PBE0-D3(BJ)/SMD//B3LYP-D4 predicts that aqueous-phase scission of the silicon–germanium bond in SiH(OH)$_{2}$-GeH$_{3}$ (a molecular model for SiGe) by the F⁻ ion (3 further explicit waters, etchant at 1 mol/L, associative path) (remark: this method missed its lab check) has a ΔG(separated reactants → reactant complex) at 25 °C of 8.3 kJ mol⁻¹, a ΔG‡(TS1) vs. separated reactants (Si–F formation, 25 °C) of 45.7 kJ mol⁻¹, a relative free energy ΔG of the adduct IM1 at 25 °C (separated reactants taken as zero) of 32.8 kJ mol⁻¹, a ΔG(separated reactants → Int2) at 25 °C, with the bond cleaved and a new substituent on the central atom of 3.5 kJ mol⁻¹, a ΔG(TS3, H transfer) vs. separated reactants at 25 °C of 11.0 kJ mol⁻¹ and a relative free energy of the product complex (PC) at 25 °C, with the sum of the isolated reactants set to zero of -58.1 kJ mol⁻¹.
r²SCAN-D4/SMD//B3LYP-D4 predicts that the aqueous cleavage of the Si-Si bond of SiF-Si at a corner of a ten-atom cage cut from silicon and capped with H, as on a (111) face (a cluster model of silicon) by HF (3 further explicit waters, etchant at 1 mol/L, associative path) (remark: this method missed its lab check) has a ΔG(separated reactants → reactant complex) at 25 °C of 26.6 kJ mol⁻¹, a Gibbs activation energy ΔG‡ of TS1 measured from the separate reactants (2 H transfers with formation of the Si-F bond, 25 °C) of 48.2 kJ mol⁻¹, a relative free energy ΔG of the adduct IM1 at 25 °C (separated reactants taken as zero) of 50.8 kJ mol⁻¹, a ΔG(separated reactants → Int2) at 25 °C, with the bond cleaved and a new substituent on the central atom of 89.5 kJ mol⁻¹, a ΔG(TS3, H transfer) vs. separated reactants at 25 °C of 103.9 kJ mol⁻¹ and a relative free energy of the product complex (PC) at 25 °C, with the sum of the isolated reactants set to zero of -37.1 kJ mol⁻¹.
PBE0-D3(BJ)/SMD//B3LYP-D4 gives the aqueous cleavage of the Si-O bond of Si(OSiH3)F2-OSiH3 (a cluster model of SiO2) by HF with acetic acid (3 further explicit waters, etchant at 1 mol/L, its parts already together, associative path) (remark: this method missed its lab check) a ΔG(separated reactants → reactant complex) at 25 °C of 28.4 kJ mol⁻¹, a ΔG‡(TS1) vs. separated reactants (Si–F formation, 25 °C) of 43.7 kJ mol⁻¹, a Gibbs free energy change for forming the intermediate adduct from the separated reactants at 25 °C of 17.4 kJ mol⁻¹ and a relative free energy of the product complex (PC) at 25 °C, with the sum of the isolated reactants set to zero of 40.7 kJ mol⁻¹.
PBE0-D3(BJ)/SMD//B3LYP-D4 gives the Si-N cleavage reaction in the SiN_x wet etch by aqueous H$_{3}$PO$_{4}$ (model cluster Si(NHSiH$_{3}$)$_{2}$(OH)-NHSiH$_{3}$) (3 further explicit waters, etchant at 1 mol/L, associative path) (remark: this method missed its lab check) a ΔG(separated reactants → reactant complex) at 25 °C of 16.2 kJ mol⁻¹, a relative free energy ΔG of the adduct IM1 at 25 °C (separated reactants taken as zero) of 15.0 kJ mol⁻¹, a ΔG of TS2 vs. separated reactants (H transfer, 25 °C) of 21.8 kJ mol⁻¹, a Gibbs energy ΔG of the 2nd intermediate (addition complex) relative to the infinitely separated reactants at 25 °C of 14.8 kJ mol⁻¹, a ΔG‡ for Si-N bond cleavage via TS3 measured from the separated reactants at 25 °C of 25.6 kJ mol⁻¹ and a relative free energy of the product complex (PC) at 25 °C, with the sum of the isolated reactants set to zero of -36.6 kJ mol⁻¹.
ωB97M-V/C-PCM//B3LYP-D4 gives the aqueous reaction in which HF breaks the Ge-Ge bond of the Ge model cluster Ge(GeH$_{3}$)$_{3}$-GeH$_{3}$ (3 further explicit waters, etchant at 1 mol/L, direct path with no adduct) (remark: this method missed its lab check) a ΔG(separated reactants → reactant complex) at 25 °C of 46.4 kJ mol⁻¹, a relative free energy of the TS (Ge-F formation, Ge-Ge cleavage and 4 H transfers, separated reactants = 0, 25 °C) of 193.1 kJ mol⁻¹ and a relative free energy of the product complex (PC) at 25 °C, with the sum of the isolated reactants set to zero of 61.8 kJ mol⁻¹.
ωB97M-V/SMD//B3LYP-D4 predicts that the aqueous cleavage of the Si-C bond of Si(OH)3-CH2SiH3 (a cluster model of SiC or SiCO) by water (helped by ethylenediamine) (3 further explicit waters, etchant at 1 mol/L, associative path) (remark: this method missed its lab check) has a ΔG(separated reactants → reactant complex) at 25 °C of 8.1 kJ mol⁻¹, a Gibbs free energy difference ΔG at 25 °C of transition state 1 (Si-O formation accompanied by H transfer) with respect to the sum of the isolated reactants of 61.6 kJ mol⁻¹, a Gibbs free energy change for forming the intermediate adduct from the separated reactants at 25 °C of 47.3 kJ mol⁻¹, a ΔG of TS2 vs. separated reactants (Si–C cleavage + H transfer, 25 °C) of 117.8 kJ mol⁻¹ and a relative free energy of the product complex (PC) at 25 °C, with the sum of the isolated reactants set to zero of -74.1 kJ mol⁻¹.
ωB97M-V/C-PCM//B3LYP-D4 gives the aqueous cleavage of the Si-O bond of Si(OSiH3)2(OH)-OSiH3 (a cluster model of SiO2) by water (helped by F⁻) (3 further explicit waters, etchant at 1 mol/L, associative path) (remark: this method missed its lab check) a ΔG(separated reactants → reactant complex) at 25 °C of 19.6 kJ mol⁻¹, a ΔG‡(TS1) vs. separated reactants (Si–O formation, 25 °C) of 51.2 kJ mol⁻¹, a relative free energy ΔG of the adduct IM1 at 25 °C (separated reactants taken as zero) of 46.4 kJ mol⁻¹, a free energy of the second transition state (2 hydrogen transfers) with respect to the isolated reactants at 25 °C of 63.0 kJ mol⁻¹, a Gibbs energy ΔG of the 2nd intermediate (addition complex) relative to the infinitely separated reactants at 25 °C of 56.2 kJ mol⁻¹ and a Gibbs energy ΔG at 25 °C of the third intermediate (an adduct) referenced to infinitely separated reactants of 59.7 kJ mol⁻¹.
LC-ωPBE-D3(BJ)/SMD//B3LYP-D4 predicts that the reaction of aqueous HF with Si(GeH$_{3}$)(SiH$_{3}$)$_{2}$-H (a cluster model of SiGe) that breaks the Si-H bond (3 further explicit waters, etchant at 1 mol/L, associative path) (remark: this method missed its lab check) has a ΔG(separated reactants → reactant complex) at 25 °C of 29.6 kJ mol⁻¹, a Gibbs free energy change for forming the intermediate adduct from the separated reactants at 25 °C of 88.9 kJ mol⁻¹, a Gibbs free energy of TS2 (Si–H bond cleavage with H transfer) relative to the separated reactants at 25 °C of 92.4 kJ mol⁻¹ and a relative free energy of the product complex (PC) at 25 °C, with the sum of the isolated reactants set to zero of -15.5 kJ mol⁻¹.